Within rev-vdW-DF2//r²SCAN+rVV10, the reaction Mo(MeCp)(CO)2(NO) → Mo(MeCp)(CO)(NO)* + CO* (Mo(MeCp)(CO)2(NO) = dicarbonyl(methylcyclopentadienyl)(nitrosyl)molybdenum) on bare ruthenium(0001) (1.01 nm² surface unit cell) (remark: not checked against measurements) is found to have a reaction energy (from the separated reactants to the adsorbed products, with the surface annealed) of -4.68 eV. Se on O's site in alpha-quartz SiO2 (space group P3221) (charge +1, spin 1/2, about C1 symmetry, nucleus: O with 2 Si at 1.60 to 1.63 Å, 2.96 Å from the atom with the most spin) was studied in DD-PBE0 on HSE06 geometries, where its isotropic ¹⁷O hyperfine coupling a equals -6.11 MHz, its axial ¹⁷O hyperfine coupling b (A∥ = a + 2b) equals -3.40 MHz, its quadrupole coupling eQVzz/h of ¹⁷O equals -5.18 MHz and its net spin on the atom (in its Voronoi cell) equals 0.020 electrons. Cobalt in an interstitial position (Co_{i}) in monoclinic hafnium oxide (space group P21/c) (charge 0, spin 1/2, about C1 symmetry, nucleus: O with 1 Co at 2.16 Å and 4 Hf at 2.18 to 2.29 Å, 2.16 Å from the atom with the most spin) was studied in PBEsol on HSE06 geometries, where its isotropic ¹⁷O hyperfine coupling a equals -40.0 MHz, its axial ¹⁷O hyperfine coupling b (A∥ = a + 2b) equals -9.61 MHz, its quadrupole coupling eQVzz/h of ¹⁷O equals -1.88 MHz and its net spin on the atom (in its Voronoi cell) equals 0.055 electrons. O interstitial defect in a low-density amorphous InGaZnO4 network (4.75 g cm⁻³) (at a site where it rests at charge 0 as a peroxide ion, with O bonded to Zn at 1.95 Å, In at 2.15 Å, and O bonded to Zn at 2.12 Å, In at 2.29 Å, In at 2.31 Å) was studied in r2SCAN (remark: a learned potential made the glass; not checked against measurements, and a related check on crystals missed; the RPA puts such levels lower in energy; one site in one model), where its transition level below conduction band (0/-2) equals 0.88 eV. Within optB88-vdW//r²SCAN+rVV10, the reaction Ru(EtCp)(dmpd) → C14H19Ru* + H* (by C-H scission; Ru(EtCp)(dmpd) = (2,4-dimethylpentadienyl)(ethylcyclopentadienyl)ruthenium) on bare molybdenum(110) (1.12 nm² surface unit cell) (remark: r2SCAN+rVV10 missed its lab check on barriers; a lower path may exist; crowded by its periodic images; the adsorbed molecule has a nearly broken bond) is found to have an activation barrier (from the adsorbed state) of 0.88 eV. Within PW6B95-D3(BJ)//ωB97X-D3(BJ), the gas-phase formation of SiHBr3 and AlH2Br from SiBr4 and AlH3 via ligand exchange (remark: not checked against measurements) is found to have a transition-state enthalpy at 298 K (relative to the separated reactants, singlet path, step 1 of 2) of -7.4 kJ/mol. Within vdW-DF2, HfCl4 adsorbed on Cu(100), with half a layer of Cl in fourfold hollows (c(2×2)) (adsorbed as the whole molecule, 0.99 per square nanometre) (remark: not checked against measurements) is found to have an adsorption energy (negative if bound) of -0.43 eV. A surface W atom (bonded to H and 10 W, and to C of the adsorbate; level with the adsorbate-free surface's top heavy atom; one of 2 alike) beside reacted EtI (split into C2H5 (on W) and I (on W)) on clean (110) surface of tungsten (surface concentration Γ = 0.88 nm⁻²) was studied in r²SCAN ΔSCF on r²SCAN+rVV10 geometries (remark: its lab check passed, but had no case like this; other products may be lower), where its core-level W 4f7/2 binding energy (from the Fermi level, calibrated to one measured line) equals 31.22 eV, its core-level W 4f7/2 binding-energy shift (relative to the substrate's own line) equals -0.17 eV, its initial-state part of the W 4f7/2 shift (relative to the substrate's own line) equals -0.02 eV and its final-state (screening) part of the W 4f7/2 shift (relative to the substrate's own line) equals -0.15 eV.